Formula & System & Functional & Remark & Adsorption energy (negative if bound) [eV] \\
\hline
Mo(CO)6 adsorbed on Si0.5Ge0.5(100)-(2×1), with one H on each dimer atom & coverage 0.82 per nm², intact & RPBE-D3//r2SCAN+rVV10 & not checked against measurements; one random arrangement of the alloy & -0.41 \\